Simulation summary

compound	space group	system	functional	remark	γ_surf [J/m²]
Pt2PdSi (211)	I4/mcm, #140	-	r²SCAN	-	1.60
CaPd2Si2 (001)	I4/mmm, #139	-	r²SCAN	-	1.33
LuNi4Cd	F-43m	(100) surface, no spin	r²SCAN+rVV10	-	2.36
Ba2CuS	P-3m1	(0001) surface	GGA-PBE	-	0.33
kappa-carbide Co3AlC (111)	-	-	r²SCAN	-	2.42
Cu2GaAl2	P-3m1	(01-11) surface	r²SCAN	-	1.00
Nb3Os2CuSn3	Cc	(100) surface	r²SCAN	may be polar	1.90
BaTh2N3	P-3m1	(0001) surface	GGA-PBE	-	0.67